DFT results

Q: What does DFT-PBE give for FeGa$_{2}$Ru$_{3}$V$_{2}$ (Pn-3m)?
A: The volume per atom is 13.2 Å^3/atom.

Task: estimate the PW91 result for O$_{6}$PbSnSrZr (Pm) (lattice fixed to that of SrPbZrTiO$_{6}$).
Answer: calculated minimum direct band gap 3.289 eV

Q: What does PBE+D3(BJ) give for AlB5N3P3 (Cm) (-1.6% biaxial strain in the (001) plane) (remark: doubtful: the gap is so narrow that the bands may be inverted)?
A: The CBM effective mass is 0.49 m_0.

Q: What does vdW-DF-cx give for Ti2V3MoN6 (P3m1)?
A: The volume per atom is 9.1 Å^3/atom.